Calculated properties

We ran r2SCAN+D3(BJ)-ATM on a neutral La-on-Ag antisite in La3Pd2Ag (R-3c) (24-atom cell) and found that its density of states within about 0.4 eV of the Fermi level is 0.903 states/eV per atom.
We ran WC on NbV2 (P63/mmc) and found that its density of states within about 0.4 eV of the Fermi level is 1.051 states/eV per atom.